Simulation summary

r2SCAN + SOC gives L21 Cu<sub>2</sub>ZrIn (r2SCAN structure) a ρ₀ × λ, isotropic constant electron mean free path of 13.1 ×10⁻¹⁶ Ω m².

r2SCAN predicts that α-Rh<sub>2</sub>As (r2SCAN structure) has a ρ₀ × λ, isotropic constant electron mean free path of 10.3 ×10⁻¹⁶ Ω m².

TASK gives L10 PdCd (remark: not checked against measurements) a ρ₀λ product along a (constant mean free path approximation) of 14.1 ×10⁻¹⁶ Ω m², a product of bulk resistivity and electron mean free path for current along c, with constant mean free path of 8.62 ×10⁻¹⁶ Ω m² and an orientation-averaged ρ₀λ figure of merit in the constant-mean-free-path approximation of 11.6 ×10⁻¹⁶ Ω m².

r2SCAN gives Lu<sub>5</sub>In<sub>3</sub> (P6<sub>3</sub>/mcm) (r2SCAN structure) (remark: a lower, magnetic state may exist) a ρ₀λ product along a (constant mean free path approximation) of 27.4 ×10⁻¹⁶ Ω m², a product of bulk resistivity and electron mean free path for current along c, with constant mean free path of 22.1 ×10⁻¹⁶ Ω m² and a constant-mean-free-path ρλ (harmonic mean over the three principal axes) of 25.3 ×10⁻¹⁶ Ω m².